formula, case, theory, remark, result
clean monoclinic HfO2(-111) slab, "surface Hf atom (bonded to 6 O, and to O of the adsorbate; 1.3 Å below the adsorbate-free surface's top heavy atom) beside intact adsorbed iPrOH, surface coverage 0.76 nm⁻²", HSE06 ΔSCF on r2SCAN+rVV10 geometries, "its lab check passed, but had no case like this; its calibration, in a metal, may not carry over; less sure for a transition metal in a compound", hafnium 4f7/2 ionisation energy referred to the adsorbate-free surface's vacuum level after calibration against a single measured line 21.61 eV
β-Si3N4(0001) with 6.0 NH2 and 6.0 NH per nm², "Hf atom (in HfI3; bonded to 3 I, and to 4 N of the surface) of the adsorbed product of the step N-H* + HfI4 → N-HfI3* + HI, coverage 0.67 per nm²", r2SCAN ΔSCF on r2SCAN+rVV10 geometries, "its lab check passed, but had no case like this; its calibration, in a metal, may not carry over; the product may have lower forms; less sure for a transition metal in a compound", hafnium 4f7/2 ionisation energy referred to the adsorbate-free surface's vacuum level after calibration against a single measured line 20.18 eV
α-cristobalite SiO2(101) slab with single (Q3) silanols at a coverage of 4.9 nm⁻², "Hf atom (in C6H20Hf2N3O3; bonded to 3 O, and to 2 O of the surface) of the adsorbed product of the step Hf-O-H* + Hf(NMe2)4 → Hf-O-Hf(NMe2)3* + HNMe2 (earlier: HfCl4 binds at O-H and loses Cl as HCl, then H2O replaces the grafted group's Cl with OH, releasing HCl (three times)), surface coverage 0.61 nm⁻²", HSE06 ΔSCF on r2SCAN+rVV10 geometries, "its lab check passed, but had no case like this; its calibration, in a metal, may not carry over; the product may have lower forms; less sure, as electrons probably drifted into a level that the hole pulls down; less sure for a transition metal in a compound", hafnium 4f7/2 ionisation energy referred to the adsorbate-free surface's vacuum level after calibration against a single measured line 22.47 eV
hydroxylated α-Al2O3(0001) (15.3 bridging OH/nm²), "Hf atom (bonded to 4 F, and to 3 O of the surface) of intact adsorbed HfF4, surface coverage 0.73 nm⁻²", HSE06 ΔSCF on r2SCAN+rVV10 geometries, "its lab check passed, but had no case like this; its calibration, in a metal, may not carry over; less sure for a transition metal in a compound", hafnium 4f7/2 ionisation energy referred to the adsorbate-free surface's vacuum level after calibration against a single measured line 20.85 eV
clean TiN(100) slab, "Hf atom (bonded to 4 Cl, and to N of the surface) of intact adsorbed HfCl4, surface coverage 0.86 nm⁻²", RPBE ΔSCF on r2SCAN+rVV10 geometries, "its lab check passed, but had no case like this; its calibration, in a metal, may not carry over; less sure for a transition metal in a compound", hafnium 4f7/2 electron binding energy below the Fermi level after calibration against a single experimental peak 15.83 eV
pristine CoSi2(111) terminated by a complete Si–Co–Si triple layer, "Hf atom (bonded to 4 N, and to 3 Co of the surface) of intact adsorbed Hf(NEtMe)4, surface coverage 0.91 nm⁻²", RPBE ΔSCF on r2SCAN+rVV10 geometries, "its lab check passed, but had no case like this; its calibration, in a metal, may not carry over; less sure for a transition metal in a compound", hafnium 4f7/2 electron binding energy below the Fermi level after calibration against a single experimental peak 15.75 eV